Simulation summary

* Mo<sub>4</sub>Si<sub>7</sub> (P-4c2), (203) facet: r²SCAN (remark: perhaps lowered by a distortion) surface formation energy 2.02 J/m^2
* fluorite-type MgF<sub>2</sub> (Fm-3m), (311) facet: r²SCAN surface formation energy 0.40 J/m^2
* HfWSi (Pnma), (102) surface: r²SCAN surface formation energy 2.82 J/m^2
* La2Zr4Al3C3 (C2/m), (001) surface: r²SCAN surface formation energy 1.58 J/m^2